DFT results

We ran PBEsol on CuNiIn3 in P3m1 and found that its volume is 17.9 A^3/atom.
We ran MACE-MPA-0 (machine-learned potential) on Ga2SeTe2 in Cc and found that its modulus of rigidity (Hill average) is 15.27 GPa, its modulus of elasticity (Hill average) is 37.97 GPa, its VRH Poisson's ratio is 0.244, its longitudinal acoustic velocity (polycrystalline average) is 2.982 km s⁻¹, its v_t (polycrystal) is 1.736 km s⁻¹ and its Debye temperature (elastic) is 182.4 K.
We ran SG4 on AlMoNb2W2 in C2/m and found that its volume is 16.0 A^3/atom.
When Bi4PdRh in P2/m is calculated with r²SCAN+D3(BJ)-ATM, the volume is 24.3 A^3/atom.
We ran r²SCAN+D3(BJ) on AsAuSr2 in R3m and found that its volume is 32.5 A^3/atom.
When Cu3Sc3Se8Si in P-4 is calculated with HSE06, the lattice parameter a is 5.811 Å, the c-axis length is 11.14 Å, the mass per unit volume is 4.351 g/cm^3, the ⟨d_NN⟩ is 2.428 Å, the shortest center-to-vertex distance in the Cu coordination polyhedron is 2.457 Å and the first-shell Cu bond distance (max.) is 2.491 Å.
When AuPd4Sn in C2/m (uniaxial [001] strain of +1.5%, laterally clamped) is calculated with r²SCAN, the electronic density of states near the Fermi level (within about 0.2 eV) is 0.375 states/eV per atom, the energy relative to the unstrained structure is 2.235 meV/atom and the uniaxial tensile stress (negative in compression) is 2.867 GPa.
We ran TPSS on AuI2In in C2/m (-0.5% [100] uniaxial strain) and found that its computed E_gap is 0.53 eV.
We ran r²SCAN on GaO3Si in P-31m and found that its lowest Γ-point phonon frequency excluding acoustic modes (imaginary reported as negative) is 190.2 cm⁻¹, its average κ_L at 300 K is 44.34 W m-1 K-1, its 300 K lattice thermal conductivity (LTC) transverse to the c axis is 50.86 W m-1 K-1, its c-axis κ_lat at 300 K is 31.32 W m-1 K-1 and its isotopically pure lattice thermal conductivity κ_pure at 300 K, averaged over x, y and z is 44.97 W m-1 K-1.
When Ga2Mg6N in Fm-3m is calculated with PET-OMat-S (machine-learned potential), the lowest Γ-point phonon frequency excluding acoustic modes (imaginary reported as negative) is 77.64 cm⁻¹.
We ran HSE06 on tungsten mononitride in Pnma (remark: doubtful: it includes the strain energy of another functional's geometry) and found that its energy per atom referenced to the WC-type structure is -135.7 meV/atom.
We ran r²SCAN on bismuth niobate in Cmc2_1 (+0.75% [010] uniaxial strain) and found that its first-shell Bi bond distance (max.) is 2.810 Å and its average transverse strain is -0.076 %.
We ran PBEsol on AgAl3As2Se2 in P-4m2 (remark: doubtful) and found that its static ε_r is 10.5.
We ran LDA on As3GaIn5PSb2 in P1 and found that its formation energy from the elements is -0.16 eV per atom.
When ordered Hf0.5Ti0.5PdCuAl in P-4m2 is calculated with PBEsol, the C33 is 185.2 GPa, the C44 is 76.93 GPa, the VRH Poisson's ratio is 0.375, the longitudinal acoustic velocity (polycrystalline average) is 5.001 km s⁻¹, the v_t (polycrystal) is 2.236 km s⁻¹ and the Debye temperature (elastic) is 306.8 K.
When unstrained NbAl3 (phase not stated) is measured, the band gap is 0 eV (metallic, no gap). When D022 NbAl3 in I4/mmm (-1.6% biaxial strain in the (110) plane) is calculated with optB88-vdW, the computed E_gap is 0.00 eV.
When As2B3InSb2 in Amm2 is calculated with r²SCAN, the volume is 19.5 A^3/atom.
We ran LDA on HgAl2 in Fm-3m (on the lattice of AuAl2) (remark: without LO-TO splitting) and found that its top zone-centre optical mode is 289 cm⁻¹.
When GeTa in Cmmm is calculated with SCAN+rVV10, the electronic density of states near the Fermi level (within about 0.4 eV) is 0.626 states/eV per atom.
When ClHg3I2P in Pm is calculated with SCAN+rVV10, the m_h* (harmonic average over directions) is 0.220 m_0.
When Ag3Cs2F6Li in C2 (with the lattice vectors of Cs2Na3LiF6) is calculated with HSE06+BSE, the lowest direct exciton binding energy is 1.159 eV.
We ran r²SCAN on CuNb2Sb3 in P-4m2 and found that its formation energy from the elements is -0.22 eV per atom.
When CaCd2S5Zn2 in R3m is calculated with r²SCAN, the m_h* (harmonic average over directions) is 0.585 m_0.
We ran PBEsol+DMFT on ordered Hf0.25Zr0.25Ti0.5N in Cmmm and found that its computed E_gap is 0.00 eV.
We ran HSE06 on Al2RuTi in Fm-3m (with the lattice vectors of TiAgAl2) and found that its electronic density of states near the Fermi level (within about 0.2 eV) is 0.846 states/eV per atom, its spin polarisation of the electronic states near the Fermi level is 79.00 % and its largest local magnetic moment (spin contribution) is 0.444 μB.
When gallium arsenide in P6_3/mmc is calculated with PBEsol, the electronic density of states near the Fermi level (within about 0.2 eV) is 0.422 states/eV per atom, the mean magnitude of the group velocity on the Fermi surface is 9.053 10⁵ m/s and the energy relative to zinc blende is 298.6 meV/atom.
We ran LDA (VWN) on ordered PbSe0.8Te0.2 in R-3m and found that its computed E_gap is 0.37 eV.
We ran r²SCAN on CdO5SiSn in C2/c (-0.8% [001] uniaxial strain) and found that its volume is 12.1 A^3/atom.
We ran PBEsol on Na2SSnTe3Zn in Cm and found that its formation energy from the elements is -0.50 eV per atom.
When Al5AsSb4 in R3m (at 3 GPa) is calculated with r²SCAN, the lowest Γ-point phonon frequency excluding acoustic modes (imaginary reported as negative) is 39.65 cm⁻¹.
We ran HSE06 on Co3Ir3Ni2Si4 in I-42m and found that its electronic density of states near the Fermi level (within about 0.4 eV) is 0.433 states/eV per atom, its modulus of rigidity (Hill average) is 73.89 GPa, its modulus of elasticity (Hill average) is 199.3 GPa, its maximum phonon frequency at Γ (simulation cell) is 428.9 cm⁻¹, its E_mix (ref. Ir3NiSi2 and Co3NiSi2, both P-4m2) is 21.24 meV/atom and its VRH Poisson's ratio is 0.349.
We ran PET-OMAD-S (machine-learned potential) on AsBiTe3 in P2_1/m (remark: without LO-TO splitting) and found that its top zone-centre optical mode is 189 cm⁻¹.